Simulation summary

[harmonic transition-state theory on r2SCAN+rVV10//rev-vdW-DF2] the reaction CHCHC(O)CCHC* + O* → CCHC(O)CCHC* + OH* on Mo(110) (remark: the same calculation in rev-vdW-DF2 missed its lab check on barriers): log10 of the forward rate constant in site⁻¹ s⁻¹ at 200 °C and unit coverages = -2.7, log10 of the forward rate constant in site⁻¹ s⁻¹ at 300 °C and unit coverages = 0.1, log10 of the forward rate constant in site⁻¹ s⁻¹ at 400 °C and unit coverages = 2.0, log10(k_rev/s⁻¹) at 300 °C, per site at unit coverages = 8.8
[harmonic transition-state theory on RPBE//rev-vdW-DF2] the reaction CH3C(CH3)CHC(CH3)CH3* → Hdmpd* + H* on Ru(10-15), Hdmpd: 2,4-dimethyl-1,3-pentadiene: log10 of the rate constant of the forward reaction in s⁻¹ at 200 °C = 9.9, log10 of the rate constant of the forward reaction in s⁻¹ at 300 °C = 10.4, log10 of the rate constant of the forward reaction in s⁻¹ at 400 °C = 10.7, log10(k_rev/s⁻¹) at 300 °C, per site at unit coverages = 5.0